First-principles data

AlCo2Ga, (110) film, ca. 8 Å thick, outermost aluminum exchanged for indium / GGA-PBE (remark: doubtful: the average over energy may be far from the value at the Fermi level itself, and can even change the other way) / electronic density of states near the Fermi level (within about 0.2 eV): 0.770 states/eV per atom
Co2MnNi [Pmm2, #25], (110) slab, 6.1 Å thick layer / GGA-PBE / electronic density of states near the Fermi level (within about 0.2 eV): 1.249 states/eV per atom / degree of spin polarisation around EF: -53.94 % / highest spin moment of any atom: 3.507 μ_B
C3Nb2Ta2 [R3m, #160] / r²SCAN / electronic density of states near the Fermi level (within about 0.2 eV): 0.271 states/eV per atom
Au3Cu [Pm-3m, #221], (111) slab, 6.9 Å thick layer / WC (remark: doubtful) / electronic density of states near the Fermi level (within about 0.2 eV): 0.440 states/eV per atom
Ge2Si2TaW [Amm2, #38], (010) slab, 4.6 Å thick layer / GGA-PBEsol / electronic density of states near the Fermi level (within about 0.2 eV): 0.770 states/eV per atom
NiZr2 [I4/mcm, #140] / GGA-PBE / electronic density of states near the Fermi level (within about 0.2 eV): 1.025 states/eV per atom
GeNi2Si [Pmn21, #31], (100) slab, 10.2 Å thick layer / optB88-vdW / electronic density of states near the Fermi level (within about 0.2 eV): 0.386 states/eV per atom
WMoSi4 [C2/m], (100) surface, 7.8 Å film / GGA-PBE / electronic density of states near the Fermi level (within about 0.2 eV): 0.539 states/eV per atom
orthorhombic GePt / GGA-PBEsol / electronic density of states near the Fermi level (within about 0.2 eV): 0.250 states/eV per atom
W, (110) film, ≈9-Å-thick layer / LDA+SOC / electronic density of states near the Fermi level (within about 0.2 eV): 0.721 states/eV per atom
LiNb2O5 [Pmmn], (010) surface, 12.1 Å film / r²SCAN / electronic density of states near the Fermi level (within about 0.2 eV): 0.226 states/eV per atom
Al2C2TiW3 [P3m1, #156], (11-20) slab, 7.5 Å thick layer / GGA-PBE / electronic density of states near the Fermi level (within about 0.2 eV): 0.603 states/eV per atom
HfPdBi [I4mm], (110) surface, 7.2 Å film / rev-vdW-DF2 / electronic density of states near the Fermi level (within about 0.2 eV): 0.881 states/eV per atom
Ga2PSb [P3m1, #156] / GGA-PBE / electronic density of states near the Fermi level (within about 0.2 eV): 0.057 states/eV per atom
Al4Cu [Immm, #71], (001) slab, 21.1 Å thick layer / RPBE+D3 / electronic density of states near the Fermi level (within about 0.2 eV): 0.386 states/eV per atom
FeSe [P4/nmm, #129], sheet, 3 ML / LDA (remark: doubtful) / electronic density of states near the Fermi level (within about 0.2 eV): 0.737 states/eV per atom